Calculated properties

Q: What does r2SCAN give for interstitial C next to a vacancy of Ti in TiSi [Pnma] (in a hole beside the vacant site) (remark: not checked against measurements)?
A: The formation energy relative to that of another arrangement of the same pair is -0.27 eV, the defect formation energy relative to the lowest-energy C site at the Ti-rich limit where a native defect becomes spontaneous is 5.10 eV, the defect formation energy relative to the lowest-energy C site at the Si-rich limit where a native defect becomes spontaneous is 0.00 eV and the E_f − E_f,min for C sites at mid-range chemical potentials is 1.62 eV.